Simulation summary

transition-state theory on HSE06-D3(BJ)//r2SCAN+rVV10 run on otherwise H-terminated Si(001)-(2×1), reaction SiH2Cl2(g) → SiHCl2* + H* (dissociative adsorption) at neighbouring atoms of two dimers in one row (bare Si and bare Si), surface supercell of 2.36 nm² (remark: r2SCAN+rVV10 missed its lab check on barriers; a barrierless path may exist) finished: log10 k (s⁻¹) for barrier crossing from the adsorbed state, 1000 °C = 12.2